dissociation of adsorbed HCOOH to adsorbed HCO and OH on the Mo(321) surface with CO preadsorbed at a coverage of 9.0 nm⁻², in-plane cell area 1.11 nm² / rev-vdW-DF2 (remark: this method missed its lab check on clean surfaces' barriers; the layer has a lower arrangement that the search missed; the barrier may be too high, as the path starts above the reactants' lowest state; the layer rearranges into a higher form than its reference, and a lower one may exist; the search may have missed a lower arrangement of the layer; any barrier to entering the layer is left out) / saddle-point energy with respect to the gaseous reactant -0.86 eV